Simulation summary

H-terminated Si(001)-(2×1) except at the reaction site, reaction Ge2H6(g) → GeH3* + GeH3* (dissociative adsorption) at the two atoms of one dimer (bare Si and bare Si), in-plane supercell area 2.36 nm²; rev-vdW-DF2//r²SCAN+rVV10 (remark: not checked against measurements); adsorption energy before reaction (negative if bound) -0.52 eV; reaction energy (from the separated reactants to the product) -2.49 eV